| compound | space group | case | experimental value | functional | remark | result |
|---|---|---|---|---|---|---|
| rhombohedral Al₂AsSb | No. 166 | - | - | DFT-PBEsol | - | elastic constant C13 53.36 GPa; elastic constant C33 131.0 GPa; elastic constant C44 45.48 GPa; Poisson's ratio (Hill average) 0.300; longitudinal speed of sound in a polycrystal 4.964 km/s; transverse speed of sound in a polycrystal 2.655 km/s |
| orthorhombic Cu₂GeSSe₂ | No. 36 | under biaxial strain of -1.2% in the (010) plane | - | B3LYP | - | computed smallest direct gap 1.381 eV |
| cubic RhAsSe | No. 198 | under biaxial strain of -0.75% in the (111) plane | - | DFT-HSE06 | - | computed band gap 1.50 eV |
| tetragonal Ga₂AlP₂As | No. 119 | - | - | DFT (LDA) | - | hole mass (harmonic mean over directions) 0.216 m_e; shear modulus (Hill average) 48.08 GPa; Young's modulus (Hill average) 121.6 GPa; elastic constant C11 160.3 GPa; elastic constant C12 35.44 GPa |
| C15 ZrCo₂ | No. 227 | +1.6% axial strain along [001] at fixed cross-section | - | SevenNet-0 (machine-learned potential) | - | energy relative to the unstrained cell 2.453 meV/atom; uniaxial stress, positive in tension 3.474 GPa |
| cubic Cs₂KWF₆ | No. 225 | - | - | r²SCAN+D3(BJ)+SOC | - | volume 19.1 Å³ per atom |
| RuIr3 | Pm-3m | - | - | r²SCAN+SOC | - | computed band gap 0.00 eV |
| rhombohedral MnCo₂Sn₄ | No. 166 | - | - | r²SCAN+rVV10 | - | density of states within about 0.2 eV of the Fermi level 0.357 states/eV per atom |
| Sc2S3 | C2/m | - | - | DFT-r2SCAN | without LO-TO splitting | highest zone-center phonon frequency 374 cm⁻¹ |
| trigonal Pb₂SnSTe₂ | No. 156 | at 6 GPa | - | DFT-PBEsol | - | volume 27.1 Å³ per atom |
| tetragonal MgCoNi₂C | No. 123 | - | - | DFT-PBEsol | - | density 6.670 g/cm³; mean distance to the nearest neighbour 2.023 Å; lattice constant a 3.791 Å; lattice constant c 3.682 Å; mean distance from the Co site to its 2 nearest neighbours 1.841 Å |
| zinc-blende BeS | F-43m | -2% biaxial strain in the (110) plane | unstrained BeS (ZnS type, F-43m): density 2.36 g/cm³ | DFT-r2SCAN | - | density 2.431 g/cm³; mean distance to the nearest neighbour 2.077 Å; shortest distance from S to its first shell of neighbours 2.077 Å; longest distance from S to its first shell of neighbours 2.101 Å; strain normal to the (110) plane 1.002 % |